r2SCAN+rVV10 run on six-coordinated surface site of ScF3(100), ligand transfer F* + SiCl4 → Cl* + SiFCl3, which hands Cl to a top Sc atom (originally bonded to 6 F), periodic surface cell, 1.62 nm² in area (remark: this method missed its lab check on barriers) finished: E(TS) − E(adsorbed state) = 0.30 eV, TS energy relative to separated reactants = -0.37 eV, ETS − E_products(ads) = 0.79 eV
LAK on r2SCAN geometries run on amorphous gallium-zinc oxide (5:1 Ga:Zn), Ga atom (bonded to 4 O; 1.74 Å from the defect) at an O vacancy holding two H (charge 0; as two H on metals; the missing O was bonded to 3 Ga; nearest metals Ga at 1.7 Å, Ga at 1.9 Å, Ga at 2.0 Å, Ga at 3.2 Å and Zn at 3.2 Å) (remark: such values missed their lab check; a learned potential made the glass; includes a lasting rearrangement of the glass) finished: ⁷¹Ga C_Q = 15.7 MHz
r2SCAN molecular dynamics run on unpassivated a-HfO2, recoil ejection of O from the surface, outward normal impulse on the oxygen atom, bound to the surface via 3 hafnium neighbors and recessed 1.21 Å from the highest atom, recoil energy 11.13 eV, one trajectory in a 1.19 nm² cell at 0 K (remark: a learned potential made the glass) finished: sphere-integrated magnetic moment on the O after 4.74 fs = 0.00 μ_B, sphere-integrated magnetic moment on the O after 10.08 fs = 0.00 μ_B, sphere-integrated magnetic moment on the O after 15.48 fs = 0.00 μ_B, sphere-integrated magnetic moment on the O after 23.62 fs = 0.77 μ_B, sphere-integrated magnetic moment on the O after 34.92 fs = 1.18 μ_B, sphere-integrated magnetic moment on the O after 45.81 fs = 1.25 μ_B
r2SCAN on HSE06 geometries run on diamond (C), substitutional Cd dopant, charge +1, spin 3/2, about Td symmetry, nucleus: C with 4 C at 1.52 to 1.54 Å, 3.66 Å from the atom with the most spin, mean of 12 alike (remark: in a test radical the isotropic part was over 25% off the all-electron value) finished: ¹³C Fermi contact term a = 2.53 MHz, dipolar ¹³C hyperfine coupling constant T (A∥ = a_iso + 2T) = 0.63 MHz
r2SCAN ΔSCF on r2SCAN+rVV10 geometries run on amorphous Ta2O5 with 4.7 OH per nm², C atom (in C8H20N2OTa; bonded to 2 H, N and C; C-N 1.46 Å, C-C 1.52 Å) of the adsorbed product of the step O-Ta(NtBu)(NEt2)2* + H2O → O-Ta(NtBu)(NEt2)(OH)* + HNEt2 (earlier: Ta(NtBu)(NEt2)3 binds at O-H and loses NEt2 as HNEt2), coverage 0.79 per nm² (remark: its lab check passed, but had no case like this; one small patch, and a learned potential made the glass; the surface is metastable, as it has a lower form; the product may have lower forms) finished: C 1s binding energy (referenced to the vacuum level of the adsorbate-free surface, calibrated to one measured line) = 290.10 eV
DFT-r2SCAN run on amorphous indium-zinc oxide (5:1 In:Zn), O atom (bonded to 4 In at 2.18 to 2.45 Å), defect-free quenched configuration #5 (remark: such values missed their lab check; a learned potential made the glass; the sign means little, as η is near 1) finished: ¹⁷O NMR quadrupolar coupling parameter C_Q = -2.74 MHz, asymmetry parameter of the nuclear quadrupole interaction = 0.98
DFT-r2SCAN run on AlN (F-43m), in shear on (111) along [-1-12], other stresses relaxed finished: modulus of rigidity at low strain = 93 GPa
r2SCAN with a full core hole run on amorphous In-Ga-Zn oxide (In:Ga:Zn = 3:1:1), O atom (neighbours In at 2.08 Å (which has 5 O), In at 2.20 Å (6 O), In at 2.22 Å (5 O), In at 2.34 Å (5 O); 2.47 Å from the defect) at an O vacancy (charge +2; the missing O was bonded to 3 In and 1 Zn; nearest metals In at 2.2 Å, In at 2.4 Å, Zn at 2.7 Å, In at 2.7 Å and Zn at 2.9 Å) (remark: such values missed their lab check; a learned potential made the glass) finished: shift in the O K-edge absorption threshold with respect to the same atom without the defect = -0.15 eV, centre-of-gravity shift of the O K-edge absorption spectrum with respect to the same atom in the defect-free cell = 0.02 eV